DFT results

When surface decomposition of Mo(NO)* to Mo* + NO* over Mo(321) is calculated with harmonic transition-state theory on optB88-vdW//rev-vdW-DF2 (remark: the same calculation in rev-vdW-DF2 missed its lab check on barriers), the log10 of the reverse reaction rate per site in s⁻¹ at unit coverages and 300 °C is 9.7.